Calculated properties

- amorphous Al2O3 with 7.2 OH/nm², MoO2Cl2 adsorbed on a full inhibitor layer of pyrrole (bound by pyrrole + OH* → C4H4N* + H2O; 2.7 per nm²), lateral cell area: 1.11 nm²: optB88-vdW//r²SCAN+rVV10 (remark: not checked against measurements; one patch of a glass that a learned potential made; the slab has a lower form) adsorption energy of the intact molecule, negative when bound -1.17 eV
- hydroxylated m-ZrO2(-111) with 4.5 bridging OH/nm², reaction O-H* + Hf(NMe2)4 → O-Hf(NMe2)3* + HNMe2 (Hf(NMe2)4 = tetrakis(dimethylamido)hafnium) at a full inhibitor layer of butanethiol (bound by BuSH + OH* → C4H9S* + H2O; 3.0 per nm²), less one molecule per cell,, lateral cell area: 1.33 nm²: ωB97M-V//r²SCAN+rVV10 (remark: not checked against measurements; the separated products may be too high) reaction energy between isolated reactants and isolated products -1.07 eV
- S substituting for Ti at the (113) twin boundary in C54 TiSi2, 2.79 solute atoms per nm², with a the shortest axis and c the longest: LAK + Landauer transport (remark: the same calculation in r2SCAN missed its lab check on pure metals' clean boundaries; may not be converged) solute-induced increase in specific grain boundary resistance 1.17 fΩ m², area-normalized resistance 2.83 fΩ m², mean electron reflectance 63.1 %, areal Landauer conductance 0.2230 ×10¹⁵ S/m²
- amorphous mixed oxide of indium, gallium and zinc in the atomic proportions 10:1:1, Zn atom (bonded to 4 O; 3.51 Å from the defect) at an O vacancy holding one H (charge -1; as H on metal; the missing O was bonded to 4 In; nearest metals In at 2.2 Å, In at 2.4 Å, In at 2.5 Å, In at 2.6 Å and In at 2.6 Å): r2SCAN meta-GGA (remark: such values missed their lab check; a learned potential made the glass; it may ionize in a larger cell; metals trap two of the electrons, and in HSE06 such forms are almost never as stable as charge +1) ⁶⁷Zn C_Q -15.5 MHz, quadrupole asymmetry parameter η 0.78
- H atom transfer from adsorbed CH2CHC to the Si-terminated Mo3Si(110) surface, leaving CHCHC*: RPBE//rev-vdW-DF2 (remark: not checked against measurements) ΔE_rxn (species adsorbed separately) 0.27 eV
- adsorbed sulfur atom on freestanding single-layer WS2 (2H phase) under a biaxial tensile strain of 2%: dielectric-dependent range-separated hybrid r²SCAN equilibrium charge state at midgap 0.00 e, q of the only stable charge state 0.00 e
- Ru(0001)-p(2×2)-O (θ = 1/4, hcp sites), surface Ru atom (bonded to H and 9 Ru; 1.2 Å below the adsorbate-free surface's top heavy atom; one of 2 alike) beside reacted AsH3 (split into As (on Ru) and 3 × H (on Ru)), at a coverage of 0.99/nm²: r²SCAN+rVV10 (remark: other products may be lower) d(Ru–H) 1.88 Å, smallest bond length d(Ru–Ru) 2.56 Å, d_max(Ru–Ru) 2.72 Å
- Si substituting for Co at the coincidence interface of B20 CoSi(001) with Ti(0001), 1.15 nm² per antisite atom, 6:15 coincidence of surface unit cells, 0° in-plane rotation, strain in Ti of 3.4% and -0.5%: RPBE (remark: the same calculation in r2SCAN missed its lab check; an idealized interface, with no sites tried inside the Ti; the partner has distorted; a lower, rearranged form isn't counted; the interface was relaxed in a higher electronic state; the conductor would break within itself first) Rice–Wang change in the work of separation per antisite atom on the CoSi fracture surface (negative if embrittling) -0.45 eV
- B at the coincidence interface of Ru(0001) with Ta-terminated WC-type TaN(0001), one solute atom per 1.01 nm², matched at 16:13 surface cells, rotated by 13.9°, TaN strained by 2.2% and 2.2%: RPBE (remark: the same calculation in r2SCAN missed its lab check; an idealized interface, with no sites tried inside the TaN; the conductor would break within itself first) ΔW_sep per solute atom (Rice-Wang), solute on the TaN fracture surface, negative for embrittlement 0.44 eV
- Al2Y (Fd-3m), Cl_i: r2SCAN meta-GGA relaxation volume in a 192-site supercell 27.2 Å^3, nearest defect atom–Al distance 2.25 Å, QTAIM charge of the Cl defect atom -1.27 e
- amorphous HfO2 with 6.7 OH per nm², reaction O-H* + HfCp2Cl2 → O-Hf(C5H5)2Cl* + HCl (HfCp2Cl2 = dichlorobis(cyclopentadienyl)hafnium) at a full inhibitor layer of (dimethylamino)trimethylsilane (bound by SiMe3(NMe2) + H* → SiC3H9* + C2H7N; 2.5 per nm²), less one molecule per cell,, 1.19 nm² cell, gas at 10 Pa: transition-state theory on optB88-vdW//r²SCAN+rVV10 (remark: not checked against measurements; from a constrained structure, not a true saddle; one patch of a glass that a learned potential made; with estimated vibrations) Arrhenius activation energy at 250 °C, relative to the adsorbed state 1.51 eV, base-10 logarithm of the unimolecular rate constant from the adsorbed state in s⁻¹ at 250 °C -1.1, base-10 logarithm of the reactive sticking coefficient, 250 °C -7.3
- ZrO2 with the monoclinic P21/c structure and 3.12% cationic substitution by Ti, unstressed, disorder represented by a single Zr31TiO64 quasirandom cell: r2SCAN meta-GGA mean static dielectric constant at fixed strain 20.8, smallest principal component of the clamped static dielectric tensor 16.9, middle eigenvalue of the static dielectric tensor at fixed strain 21.7, maximum principal value of the clamped static dielectric tensor (constant strain) 23.8
- the gas-phase dissociative ionization e⁻ + HfH2F → HfH2⁺ + F + 2 e⁻: B2GP-PLYP-D3(BJ)//ωB97X-D3(BJ) (remark: not checked against measurements; a structure keeps a stray imaginary mode) 0 K thermochemical threshold energy 14.11 eV
- wurtzite GaN with Mg on 6.25% of the cation sites and Mo on 2.08% of the cation sites, stress-free, one quasi-random Ga44Mg3MoN48 cell: r2SCAN meta-GGA (remark: not checked against measurements) lattice constant a 3.201 Å, c lattice parameter 5.195 Å
- H-terminated Si(001)-(2×1) apart from the reaction site, with one Ge atom in the nearest equivalent top-layer site not bonded to the reaction site, reaction Si2H6(g) → SiH3* + SiH3* (dissociative adsorption) at the two atoms of one dimer (bare Si and bare Si), 2.36 nm² slab cell: transition-state theory on HSE06-D3(BJ)//r²SCAN+rVV10 (remark: r2SCAN+rVV10 missed its lab check on barriers) log10 of the rate constant in s⁻¹ from the adsorbed state at 800 °C 10.4, log10 of the rate constant in s⁻¹ from the adsorbed state at 1000 °C 10.6
- amorphous InGaZnO4 with a low mass density of 5.24 g cm⁻³, O atom (bonded to 2 In and 1 Ga at 1.82 to 2.17 Å), defect-free, melt-quenched sample 2: HSE06 on r²SCAN geometries (remark: such values missed their lab check; a learned potential made the glass) C_Q(¹⁷O) 5.58 MHz